DFT results

We ran PBE+U on monoclinic Ba₄Mg₃CoF₁₆ (Cm) and found that its maximum local spin moment is 2.800 Bohr magnetons.
When hexagonal VRu₃B₄ (P6₃/m) is calculated with DFT (PBE), the maximum local spin moment is 0.000 Bohr magnetons.
When monoclinic SrAgMnF₆ (C2/c) is calculated with r2SCAN meta-GGA, the maximum local spin moment is 3.770 Bohr magnetons.
When cubic manganese aluminum (Pm-3m) is calculated with DFT (PBEsol), the maximum local spin moment is 1.786 Bohr magnetons. Experiment gives MnAl (τ, P4/mmm) an ordered moment of 1.94 μB (for Mn).
We ran r²SCAN+rVV10 on ilmenite-type SnMnO₃ (at 2.5 GPa) and found that its maximum local spin moment is 4.504 Bohr magnetons.
We ran HSE03 on a 2D slab of CrNbTe₄ and found that its maximum local spin moment is 3.229 Bohr magnetons.
We ran DFT (PBE) on rhombohedral Mg₂YNi₉ (R-3m) and found that its maximum local spin moment is 0.250 Bohr magnetons.
We ran PBE+U on Cs2Co3TiF12 (C2/m) and found that its maximum local spin moment is 2.780 Bohr magnetons.